Computed values

r2SCAN+rVV10 predicts that a surface Ga atom (bonded to 3 N, and to I of the adsorbate; 0.1 Å below the adsorbate-free surface's top heavy atom) beside reacted SiH2I2 (split into H2ISi (on Ga and N) and I (on Ga)) on bare GaN(10-10) (coverage 1.01 per nm²) (remark: other products may be lower) has a smallest bonded Ga–N distance of 1.81 Å, a longest Ga–N bond of 1.93 Å and a d(Ga–I_ads) of 2.71 Å.